Calculated properties

We ran PET-MAD-S 1.6+D3(BJ) (machine-learned potential) on In2SeS (space group R3m) and found that its shear modulus (VRH average) is 16.26 GPa, its VRH Young's modulus is 41.48 GPa, its elastic constant C11 is 74.59 GPa, its elastic constant C12 is 26.21 GPa, its elastic constant C13 is 13.56 GPa and its elastic constant C33 is 39.39 GPa.

We ran PBE+D3(BJ) on BiSbSe3 (space group R3m) and found that its theoretical E_gap is 0.00 eV.

We ran DFT-PBE on SrYGaO4 (space group I4mm) (external pressure of 4 GPa) and found that its relative volume change is -2.678 %.

When BaMnIrAs2 (space group I-4m2) is calculated with vdW-DF-C09, the DOS near EF (about ±0.2 eV) is 0.547 states/eV per atom, the spin polarisation near the Fermi level is -2.86 % and the largest local magnetic moment (spin contribution) is 2.567 μB.